Computed values

Task: estimate the DFT-LDA result for MgSe2 [C2/m, #12].
Answer: cell volume per atom 23 Å³/atom

Q: What does HSE06+D3(BJ) give for VMgI4 [P2/m, #10]?
A: The cell volume per atom is 31 Å³/atom.

Q: What does GGA-PBEsol give for CuS2 [Pnnm, #58]?
A: The DOS within ~0.2 eV of EF is 0.417 states/eV per atom, the polarization-averaged intraband plasma energy is 5.045 eV and the bulk resistivity × MFP, directional mean is 11.98 10⁻¹⁶ Ω m².

Task: estimate the GGA-PBEsol result for Mg2SrN2 [P-3m1, #164].
Answer: theoretical electronic band gap 1.8 eV

Q: What does PET-OMAD-S (machine-learned potential) give for AlGaBeSe4 [I-4, #82]?
A: The lowest zone-center optical phonon frequency (negative if imaginary) is 88.99 1/cm.

Task: estimate the r2SCAN meta-GGA result for Mo6B3C [Amm2, #38] (-1.5% (001) biaxial strain).
Answer: DOS within ~0.2 eV of EF 0.489 states/eV per atom

Task: estimate the r2SCAN meta-GGA result for Sn3Ge2 [Imm2] (at 2 GPa).
Answer: DOS within ~0.2 eV of EF 0.055 states/eV per atom

Q: What does GGA-PBEsol give for GaAlN2 [Pmmn] (-1% biaxial strain in the (100) plane)?
A: The strain energy is 3.532 meV atom⁻¹ and the mean biaxial stress (tension positive) is -6.354 GPa.

Task: estimate the HSE06 hybrid DFT result for Y2SiS [P4/mmm].
Answer: lowest zone-center optical phonon frequency (negative if imaginary) 111.1 1/cm

Q: What does r2SCAN0 give for ZrSc2CaO6 [R3, #146] ([11-20], [0001] shear strain component = +2.4%)?
A: The theoretical electronic band gap is 7.2 eV.

Task: estimate the GGA-PBEsol result for AlSc2 [I4/mmm, #139].
Answer: electron-phonon resistivity at 300 K 41 μΩ·cm

Q: What does HSE06 hybrid DFT give for ZrTl3Y3Te8 [R-3m, #166]?
A: The theoretical minimum direct band gap is 0.723 eV.